Computed values

Formula & Space group & System & Functional & Remark & Result \\
\hline
monoclinic hafnium(IV) oxide & - & interstitial Ti atom, net spin 1 μB at charge -1 and 0 μB at charge -2 & hybrid DFT (HSE06) & such barriers missed their lab check, and real ones can be far lower & classical capture barrier from the configuration-coordinate curves (electron capture at charge -1) 0.08 eV; Marcus capture barrier (electron capture at charge -1) 0.08 eV \\
β-trisilicon tetranitride & P63/m, No. 176 & substitutional Fe impurity at the Si site, net spin 4 μB at charge 0 and 5 μB at charge -1 & hybrid DFT (HSE06) & the spin is unsure; may be a broken-symmetry spin state; from an extrapolated curve; such barriers missed their lab check, and real ones can be far lower & classical capture barrier from the configuration-coordinate curves (hole capture at charge -1) 0.01 eV; Marcus capture barrier (hole capture at charge -1) 0.00 eV \\
indium gallium zinc oxide & P2/m, No. 10 & substitutional Mn impurity at the Ga site, with its cations ordered, net spin 3 μB at charge +1 and 4 μB at charge 0 & DD-r²SCAN & from an extrapolated curve; such barriers missed their lab check, and real ones can be far lower & classical capture barrier from the configuration-coordinate curves (hole capture at charge 0) 0.01 eV \\
monoclinic zirconium(IV) oxide & - & substitutional Cr impurity at the Zr site, net spin 1 μB at charge +1 and 2 μB at charge 0 & HISS & the carrier changes its orbital on the way; the host also self-traps holes; from an extrapolated curve; such barriers missed their lab check, and real ones can be far lower & classical capture barrier from the configuration-coordinate curves (hole capture at charge 0) 0.02 eV \\
diamond cubic elemental silicon & Fd-3m, No. 227 & substitutional Cr atom, net spin 2 μB at charge 0 and 3 μB at charge -1 & DD-r²SCAN & may be a broken-symmetry spin state; from an extrapolated curve; such barriers missed their lab check, and real ones can be far lower & classical capture barrier from the configuration-coordinate curves (electron capture at charge 0) 0.02 eV \\
wurtzite gallium mononitride & - & pair made of a substitutional Sc impurity at the Ga site and a Ga vacancy, net spin 3 μB at charge 0 and 2 μB at charge -1 & HISS & the spin is unsure; from an extrapolated curve; such barriers missed their lab check, and real ones can be far lower & classical capture barrier from the configuration-coordinate curves (electron capture at charge 0) 0.83 eV; classical capture barrier from the configuration-coordinate curves (hole capture at charge -1) 0.46 eV \\
α-aluminum(III) oxide & R-3c, No. 167 & substitutional Pd impurity at the Al site, net spin 1 μB at charge 0 and 2 μB at charge -1 & HISS & such barriers missed their lab check, and real ones can be far lower & classical capture barrier from the configuration-coordinate curves (electron capture at charge 0) 2.15 eV; Marcus capture barrier (electron capture at charge 0) 2.44 eV; Marcus capture barrier (hole capture at charge -1) 0.92 eV \\
α-quartz silicon(IV) oxide & P3221, No. 154 & substitutional Fe impurity at the Si site, net spin 5 μB at charge -1 and 4 μB at charge -2 & DFT (r2SCAN) & such barriers missed their lab check, and real ones can be far lower & classical capture barrier from the configuration-coordinate curves (electron capture at charge -1) 0.21 eV; Marcus capture barrier (electron capture at charge -1) 0.20 eV \\
wurtzite ZnO & P63mc & vacancy of Zn, net spin 1 μB at charge -1 and 0 μB at charge -2 & DD-r²SCAN & the carrier changes its orbital on the way; such barriers missed their lab check, and real ones can be far lower & classical capture barrier from the configuration-coordinate curves (electron capture at charge -1) 0.13 eV; Marcus capture barrier (electron capture at charge -1) 0.22 eV; Marcus capture barrier (hole capture at charge -2) 0.16 eV \\
β-Ga2O3 & C2/m & vacancy of Ga, on the Ga site with 4 O neighbours at a mean 1.84 Å, net spin 2 μB at charge +1 and 1 μB at charge 0 & hybrid DFT (HSE06) & the same atoms are lower as another defect; one charge is never the lowest (negative U); from an extrapolated curve; such barriers missed their lab check, and real ones can be far lower & classical capture barrier from the configuration-coordinate curves (electron capture at charge +1) 0.28 eV \\
2H-aluminium nitride & - & substitutional Si impurity at the Al site, net spin 1 μB at charge 0 and 0 μB at charge -1 & HISS & one charge is never the lowest (negative U); such barriers missed their lab check, and real ones can be far lower & classical capture barrier from the configuration-coordinate curves (electron capture at charge 0) 0.22 eV; Marcus capture barrier (electron capture at charge 0) 0.18 eV; Marcus capture barrier (hole capture at charge -1) 2.37 eV \\
4H-carborundum & - & substitutional Be impurity at the C site, on the quasi-cubic site of C, net spin 1 μB at charge +3 and 0 μB at charge +2 & hybrid DFT (HSE06) & it has rearranged away from the named sites; from an extrapolated curve; such barriers missed their lab check, and real ones can be far lower & classical capture barrier from the configuration-coordinate curves (electron capture at charge +3) 1.13 eV \\